We ran DFT-PBEsol on RuCoNi2Al4 (space group Pmmm, No. 47) and found that its density of states within about 0.2 eV of the Fermi level is 0.376 states/eV per atom, its spin polarisation near the Fermi level is 4.20 % and its largest spin moment on one atom is 0.194 μB. When KLaHf2O6 (space group Pmm2, No. 25) is calculated with SevenNet-0 (machine-learned potential), the lowest optical phonon at the zone centre (negative if imaginary) is 29.00 cm⁻¹. When LiMnNi4O8 (space group I-4m2, No. 119) is calculated with PBE+U, the formation energy is -1.3 eV/atom. We ran DFT-PBE on RuCoH3 (space group Cmcm, No. 63) (constrained to the ZrCoH3 lattice) and found that its net magnetic moment is 0.5 μB/atom.